First-principles data

rhombohedral Sc2InN (#166) by TPSS => N(E) within ~0.2 eV of E_F 0.520 states/eV per atom, ⟨v_F⟩ 4.496 10⁵ m/s